First-principles data

Calculations on Zn substituting for Ag in CaAg2In5 (space group Immm) (1 in 6) with LDA (remark: doubtful: it includes the strain energy of another functional's geometry) yield a substitution energy of 0.39 eV.
Calculations on Ge substituting for As in Y4SbAsSe2 (space group P2/m) (1 in 4) with BEEF-vdW (remark: doubtful: it includes the strain energy of another functional's geometry) yield a substitution energy of 0.95 eV.
With r2SCAN+rVV10, we obtain for Ni substituting for Rh in Mg5RhAg (space group P4/mmm) (1 in 4) a substitution energy of 1.17 eV.
Calculations on a P atom occupying a Se lattice site (site 2 of 2) in Zn8S3Se2Te3 (space group Pm, monoclinic) (1 in 4) with mBEEF (remark: doubtful: it includes the strain energy of another functional's geometry) yield a substitution energy of 1.73 eV.